Simulation summary

| compound | space group | theory | theoretical band gap [eV] |
|---|---|---|---|
| La5AsTe5 | C2/m | DFT-HSE06 | 0.0 |